PBE0-D3(BJ) gives gaseous Hf(SiH3)(NMe2)3 a r(Hf-Si) between the central atom and the ligand of 2.749 angstrom, a r(Hf-N) between the central atom and the ligand of 2.011 angstrom, an IAO atomic charge at the Hf center of 1.21 e and a central-atom Hf charge from Bader charge analysis of 2.25 e.
ωB97X-D3(BJ) gives the gas-phase reaction HfCp2Cl2 + Si(OH)3(Si(OH)3) → Hf(Si(OH)3)Cp2Cl + SiCl(OH)3 (second reactant: a molecular model of an oxygen vacancy, which is an Si-Si bond; surface modeled: silica) a r(Hf–Si) for the bond formed in the first product of 2.67 angstrom, a Mayer bond order of the new Hf-Si bond in the first product of 0.90, a first product's Hirshfeld charge on hafnium of 0.41 e, a length of the new silicon–chlorine bond in the second reaction product of 2.06 angstrom, a Mayer bond index for the Si-Cl bond formed in the second product of 1.13 and a Hirshfeld charge on Si in the second product of 0.52 e.
ωB97X-D3(BJ) gives the gas-phase silylation reaction HfCl₄ + SiH₂Cl₂ → Hf(SiHCl₂)Cl₃ + HCl a r(Hf–Si) for the bond formed in the first product of 2.65 angstrom, a Mayer bond order of the new Hf-Si bond in the first product of 0.78, a first product's Hirshfeld charge on hafnium of 0.53 e, a length of the new hydrogen–chlorine bond in the second reaction product of 1.28 angstrom and a Mayer bond index for the H-Cl bond formed in the second product of 0.99.
ωB97X-D3(BJ) gives gaseous Hf(SiH3)4⁻ (doublet, anion of: tetrakis(silyl)hafnium) a distance from the hafnium centre to a ligand silicon atom of 2.730 angstrom, a smallest silicon–hafnium–silicon angle of 106 deg and a largest ∠Si–Hf–Si of 115 deg.
ωB97X-D3(BJ) predicts that the gas-phase reaction HfCpCl3 + SiH(OSiH3)3 → Hf(Si(OSiH3)3)Cl3 + CpH (second reactant: a molecular model of a hydride; surface modeled: silica) (remark: the new group bends back onto the metal, which a surface may not allow) has a r(Hf–Si) for the bond formed in the first product of 2.70 angstrom, a Mayer bond order of the new Hf-Si bond in the first product of 0.92 and a first product's Hirshfeld charge on hafnium of 0.55 e.
ωB97X-D3(BJ) predicts that the gas-phase silylation HfF4 + SiH2Cl2 → Hf(SiHCl2)F3 + HF has a r(Hf–Si) for the bond formed in the first product of 2.67 angstrom, a Mayer bond order of the new Hf-Si bond in the first product of 0.74, a first product's Hirshfeld charge on hafnium of 0.80 e, a length of the new hydrogen–fluorine bond in the second reaction product of 0.93 angstrom and a Mayer bond index for the H-F bond formed in the second product of 0.97.
ωB97X-D3(BJ) predicts that the product complex of the gas-phase reaction Hf(N(CH3)2)4 + cyclo[NHSiH2NHSiH2] → Hf(cyclo[NSiH2NHSiH2])(N(CH3)2)3 + HN(CH3)2 (singlet; second reactant: a molecular model of a silazane ring of two Si; surface modeled: silicon nitride) has a r_Hf–Si (extra reactant–reactant bond) of 2.97 angstrom, a MBO of the extra Hf–Si bond between the two reactants of 0.18, a r_N–Si (extra reactant–reactant bond) of 2.14 angstrom, a MBO of the extra N–Si bond between the two reactants of 0.45 and a q_Hirshfeld (first reactant fragment) of 0.40 e.
ωB97X-D3(BJ) gives the gas-phase reaction HfCl4 + SiH(OSiH3)3 → Hf(Si(OSiH3)3)Cl3 + HCl (second reactant: a molecular model of a hydride; surface modeled: silica) (remark: the new group bends back onto the metal, which a surface may not allow) a r(Hf–Si) for the bond formed in the first product of 2.70 angstrom, a Mayer bond order of the new Hf-Si bond in the first product of 0.92 and a first product's Hirshfeld charge on hafnium of 0.55 e.
ωB97X-D3(BJ) gives gaseous Hf(SiCl3)Cl3⁺ (doublet, rearranged, cation of: trichloro(trichlorosilyl)hafnium) a Hf–Si distance of 3.541 angstrom and a distance between the closest pair of hafnium and chlorine atoms of 2.286 angstrom.
ωB97X-D3(BJ) predicts that the reactant complex of the gas-phase reaction Hf(N(CH3)2)4 + cyclo[NHSiH2NHSiH2] → Hf(cyclo[NSiH2NHSiH2])(N(CH3)2)3 + HN(CH3)2 (singlet; second reactant: a molecular model of a silazane ring of two Si; surface modeled: silicon nitride) has a r_Hf–Si (extra reactant–reactant bond) of 2.85 angstrom, a MBO of the extra Hf–Si bond between the two reactants of 0.20, a r_Hf–H (extra reactant–reactant bond) of 2.37 angstrom, a MBO of the extra Hf–H bond between the two reactants of 0.17, a r_N–Si (extra reactant–reactant bond) of 1.96 angstrom and a MBO of the extra N–Si bond between the two reactants of 0.70.
ωB97X-D3(BJ) predicts that the reactant complex of the gas-phase reaction Hf(N(CH3)2)4 + cyclo[NHSiH2NHSiH2] → Hf(NHSiH2NHSiH2N(CH3)2)(N(CH3)2)3 (singlet; second reactant: a molecular model of a silazane ring of two Si; surface modeled: silicon nitride) has a r_Hf–Si (extra reactant–reactant bond) of 2.78 angstrom, a MBO of the extra Hf–Si bond between the two reactants of 0.35, a Hf–H bond length for the shorter additional bond between the two reactants of 2.03 angstrom, a MBO(Hf–H) for the shorter additional inter-reactant bond of 0.40, a Hf–H bond length for the longer additional bond between the two reactants of 2.33 angstrom and a bond order (Mayer) of the longer extra hafnium–hydrogen bond joining the two reactants of 0.19.